Calculated properties

We ran DFT (PBEsol) on Sn2GeSi (space group R3m, no. 160) (-1% [0001] uniaxial strain) (remark: doubtful) and found that its avg. Fermi velocity vF is 4.643 10⁵ m/s.